{"compound": "bare (0001)-oriented cobalt surface", "system": "Cl atom (bonded to Mo, and to 2 Co of the surface) of intact adsorbed MoO2Cl2, surface coverage 1.19 nm⁻²", "method": "RPBE ΔSCF on r2SCAN+rVV10 geometries", "remark": "its lab check passed, but had no case like this; partly dissociated, with a bond stretched by over 18%; at best metastable, as a reacted form is lower", "core-level Cl 2p3/2 binding energy (from the Fermi level, calibrated to one measured line) [eV]": 198.71}
{"compound": "Al3Ni", "space_group": "Pnma", "system": "oxygen interstitial (O_i)", "method": "DFT (PBEsol)", "remark": "not checked against measurements", "formation energy relative to that of O's most stable site (extreme Al-rich limit, where a native defect costs no energy) [eV]": 0.79, "formation energy relative to that of O's most stable site (extreme Ni-rich limit, where a native defect costs no energy) [eV]": 0.00, "formation energy relative to that of O's most stable site (chemical potentials midway between their two extremes) [eV]": 0.00}
{"compound": "am-InGaZnO4", "system": "O atom (bonded to 1 In, 1 Ga and 2 Zn; 2.58 Å from the defect) at an O vacancy holding two H (charge 0; as two H on metals; the missing O was bonded to 3 In and 1 Zn; nearest metals Zn at 1.9 Å, In at 2.2 Å, In at 2.2 Å, In at 2.3 Å and Zn at 3.0 Å)", "method": "LAK on r2SCAN geometries", "remark": "such values missed their lab check; a learned potential made the glass", "quadrupole coupling C_Q of ¹⁷O [MHz]": 3.31}
{"compound": "monoclinic ZrO2", "space_group": "P21/c", "system": "Si on Zr's site, charge +1, spin 1/2, about C1 symmetry, nucleus: O with 2 Zr at 2.08 to 2.12 Å and 1 O at 2.38 Å, with the most spin", "method": "r2SCAN on HSE06 geometries", "remark": "in a test radical the isotropic part was over 25% off the all-electron value", "isotropic ¹⁷O hyperfine coupling a [MHz]": -89.1, "axial ¹⁷O hyperfine coupling b (A∥ = a + 2b) [MHz]": -115}
{"compound": "amorphous Ga-Zn-O with Ga:Zn = 1:5", "system": "O atom (bonded to 4 Zn; 2.95 Å from the defect) at interstitial H (charge -1; as H on metal; nearest metals Zn at 1.7 Å, Zn at 2.0 Å, Zn at 2.2 Å, Zn at 3.0 Å and Ga at 3.2 Å)", "method": "r2SCAN meta-GGA", "remark": "such values missed their lab check; a learned potential made the glass; usually not the lowest form at this charge", "quadrupole coupling C_Q of ¹⁷O [MHz]": 2.38, "field-gradient asymmetry η": 0.57}
{"compound": "O vacancy with extra NH, near the a-Al2O3/a-InGaZnO4 interface", "system": "at a depth of 1.5 Å in amorphous InGaZnO4 from interface 1", "method": "r2SCAN meta-GGA", "remark": "one site in one model; a metastable level in HSE06; the glass itself may hold the carrier; the passivant doesn't stay bonded at the defect; includes a wider rearrangement of the stack; the same calculation in HSE06 missed its lab check", "transition level above valence band of amorphous InGaZnO4 (+4/+3) [eV]": 0.57}
{"compound": "amorphous indium gallium oxide (In:Ga = 1:1 in atomic ratio) with interstitial hydrogen", "system": "structure 4, 180 atoms per cell, E_F = E_C, μ = ½E(H2)", "method": "HSE06 hybrid DFT", "remark": "a learned potential made the glass; the activation energy is too high, to judge by measurements", "lowest formation energy plus long-range migration barrier (charge +1) [eV]": 0.33}
{"compound": "β-Si3N4 (0001) slab with 6.0 surface NH2 and 6.0 surface NH per square nanometer", "system": "etch step (*N)2(*NH)Si(NH2) + HF(g) → (*N)(*NH)SiF(NH2) + *NH (HF breaking the Si-N back bond (to *N)), surface area of 1.50 nm² per cell", "method": "transition-state theory on r2SCAN+rVV10", "remark": "this method missed its lab check on barriers; a higher saddle may lie on the way", "log10 of the rate of crossing the barrier in s⁻¹ (from the gas at 1 Torr, per free site, 250 °C)": -8.5, "log10 of the rate of crossing the barrier in s⁻¹ (from the gas at 1 Torr, per free site, 600 °C)": -4.1, "log10 of the rate constant of crossing the barrier in s⁻¹ (from the adsorbed state, 25 °C)": -19.5, "log10 of the rate constant of crossing the barrier in s⁻¹ (from the adsorbed state, 250 °C)": -5.8, "log10 of the rate constant of crossing the barrier in s⁻¹ (from the adsorbed state, 600 °C)": 1.5}